Simulation summary

We ran harmonic transition-state theory on rev-vdW-DF2 on the surface reaction AlH(CH3)2(ads) + TaI5(ads) → AlH(CH3)2I(ads) + TaI4(ads) on Al-terminated Al3Ta(110) (remark: this method missed its lab check on barriers; only an estimate, as no saddle converged) and found that its log10 of the forward rate constant in site⁻¹ s⁻¹ at 200 °C and unit coverages is 6.0, its log10 of the forward rate constant in site⁻¹ s⁻¹ at 300 °C and unit coverages is 7.1, its log10 of the forward rate constant in site⁻¹ s⁻¹ at 400 °C and unit coverages is 7.8 and its 300 °C reverse rate constant per site at unit coverages, log10(k/s⁻¹) is -2.8.
When the reaction Ru(acac)3* → Ru(acac)2* + acac* on Ru(0001) precovered with 1.3 acac per nm² (1.59 nm² cell, acac: acetylacetonate) is calculated with harmonic transition-state theory on optB88-vdW//rev-vdW-DF2 (remark: the same calculation in rev-vdW-DF2 missed its lab check on clean surfaces' barriers; the barrier may be too high, as the path starts above the reactants' lowest state; DFT didn't follow the whole path; may be too fast, as any rise to the separated fragments isn't counted), the log10(kf/s⁻¹) at 200 °C is 5.7, the log10(kf/s⁻¹) at 300 °C is 7.0 and the log10(kf/s⁻¹) at 400 °C is 7.9.